In₂GaSe₂S [#156], neutral Ga vacancy (V_Ga) (site 1 of 2), pure-element reservoirs, 36-atom supercell by MACE-MPA-0+D3(BJ) (machine-learned potential) -> defect formation energy 1.79 eV
Ge₂Si₁₃C [#8], neutral Si vacancy (V_Si) (site 6 of 13), pure-element reservoirs, 32-atom supercell by DFT (r2SCAN) (remark: doubtful: it includes the strain energy of another functional's geometry) -> defect formation energy 3.60 eV